clean Ta(110), reaction BuSH → SH* + C4H9* (BuSH = butanethiol), 1.23 nm² cell, gas at 10 Pa; transition-state theory on r2SCAN+rVV10 (remark: this method missed its lab check on sticking probabilities; a lower path may exist; with estimated vibrations); log10 of the net rate per site in s⁻¹, ignoring competing reactions (150 °C) 4.4; log10 of the net rate per site in s⁻¹, ignoring competing reactions (250 °C) 4.4; log10 of the net rate per site in s⁻¹, ignoring competing reactions (350 °C) 4.3; log10 of the net rate per site in s⁻¹, ignoring competing reactions (450 °C) 4.3
amorphous Si3N4 with 4.3 NH2 and 4.3 NH per nm², reaction [C4H11O3Si]* + Mo(CO)6 → [C4H11O3Si]Mo(CO)5* + CO at a full inhibitor layer of butyltrihydroxysilane (bound by Si(nBu)(OH)3 + NH2* → SiC4H11O3* + NH3; 3.4 per nm²), 1.16 nm² cell, gas at 10 Pa; transition-state theory on optB88-vdW//r2SCAN+rVV10 (remark: not checked against measurements; from a constrained structure, not a true saddle; its edge-sharing tetrahedra may be unusually reactive; one patch of a glass that a learned potential made; the separated products may be too high; the slab has a lower form; with estimated vibrations); log10 of the net rate per site in s⁻¹, ignoring competing reactions (150 °C) -13.5; log10 of the net rate per site in s⁻¹, ignoring competing reactions (250 °C) -11.0; log10 of the net rate per site in s⁻¹, ignoring competing reactions (350 °C) -9.2
amorphous SiO2 with 4.1 OH per nm², reaction O-H* + SiPh(OMe)3 → O-SiPh(OMe)2* + MeOH (SiPh(OMe)3 = trimethoxy(phenyl)silane), 1.45 nm² cell, gas at 10 Pa; transition-state theory on optB88-vdW//r2SCAN+rVV10 (remark: r2SCAN+rVV10 missed its lab check on sticking probabilities; one patch of a glass that a learned potential made; the slab has a lower form); log10 of the net rate per site in s⁻¹, ignoring competing reactions (150 °C) -4.6; log10 of the net rate per site in s⁻¹, ignoring competing reactions (250 °C) -1.9; log10 of the net rate per site in s⁻¹, ignoring competing reactions (350 °C) -2.1; log10 of the net rate per site in s⁻¹, ignoring competing reactions (450 °C) -2.5
amorphous HfO2 with 6.7 OH per nm², reaction O-[C3H9Si]* + Hf(NMe2)4 → O-Hf(NMe2)3* + [C3H9Si]NMe2 (Hf(NMe2)4 = tetrakis(dimethylamido)hafnium) at a full inhibitor layer of chlorotrimethylsilane (bound by SiMe3Cl + H* → SiC3H9* + HCl; 2.5 per nm²), less one molecule per cell,, 1.19 nm² cell, gas at 10 Pa; transition-state theory on ωB97M-V//r2SCAN+rVV10 (remark: not checked against measurements; from a constrained structure, not a true saddle; one patch of a glass that a learned potential made; other bonds change too; with estimated vibrations); log10 of the net rate per site in s⁻¹, ignoring competing reactions (150 °C) -5.5; log10 of the net rate per site in s⁻¹, ignoring competing reactions (250 °C) -6.0; log10 of the net rate per site in s⁻¹, ignoring competing reactions (350 °C) -6.2